Computed values

Pd₂CuKF₈ [P-1] was studied in DFT-r2SCAN, where its m*_h (∥ [1−10]) equals 1.3 m0 and its hole effective mass m_h* at 3° to the [110] axis equals 40 m0.

Within r2SCAN+U, K3AgCo2F9 [C2/m] is found to have a formation energy relative to the convex hull of 16 meV atom⁻¹ and a ρ of 3.97 g/cm3.